Simulation summary

r2SCAN+rVV10 run on (110)-oriented W with a (2×1) superstructure of O in threefold hollows (one O per two surface W atoms), reaction RuCp2 → C10H9Ru* + H* (by C-H scission, on the surface's metal atoms; RuCp2 = bis(cyclopentadienyl)ruthenium), 1.13 nm² cell finished: q_B(reacting W, TS) from Bader charge analysis = 0.62 e, q_B(reacting C, TS) from Bader charge analysis = -0.42 e, q_B(reacting H, TS) from Bader charge analysis = -0.07 e